Calculated properties

compound; space group; case; method; remark; result
Y3Pd2Al(101) slab; P4/mmm, #123; film 9.9 angstroms in thickness; WC; doubtful: it includes the strain energy of another functional's geometry; surface energy 1.60 J/m²
zircon-type hafnium silicate; -; carbon replacing oxygen (C_O), substitution level 1/24; DFT-r2SCAN; -; "net spin moment of the cell 2 μB; largest spin moment on one atom 0.781 μB"
HfPd8Al2; Immm; (001) surface, 12.2 Å film; DFT-PBEsol; -; work function 4.79 eV
Y2IrNiAl; Imm2, #44; -; DFT-r2SCAN; -; energy of formation -0.78 eV per atom
PtTa2Te3Se3; Cm, #8; -; DFT-r2SCAN; doubtful: it includes the strain energy of another functional's geometry; energy of formation -0.58 eV per atom
La2GeMoO8; I-4, #82; aluminum replacing germanium (Al_Ge), substitution level 1/5; r2SCAN+rVV10; -; "net spin moment of the cell 1 μB; largest spin moment on one atom 0.192 μB"
CaRu2GeAs; I4mm, #107; -; DFT-r2SCAN; -; calculated band gap 0.00 eV
Co3Si7; Im-3m; -; B3LYP+SOC; doubtful: differences from other cells or methods may come from unequal k-meshes, smearings or other settings; "calculated widest gap near the Fermi level 0.919 eV; calculated gap between filled and empty levels 0.919 eV"
Nb2FeGa3; P63/mmc; (10-10) surface, 13.1 Å film; DFT-PBEsol; -; surface energy 1.83 J/m²
ordered Ba0.25Ca0.75Al2; Cm, #8; indium replacing aluminum (In_Al) (site 2 of 4), substitution level 1/24; r2SCAN+SOC; doubtful: it includes the strain energy of another functional's geometry; substitution energy -0.09 eV
Zr3SiO; Cmcm, #63; lead replacing zirconium (Pb_Zr) (site 2 of 2), x_Pb = 16.7%; WC; -; density of states within about 0.4 eV of the Fermi level 0.549 states/eV per atom
La2AuAl6Ge4; R-3m, #166; -; PET-OMAD-S (machine-learned potential); -; volume 21.0 Å³ per atom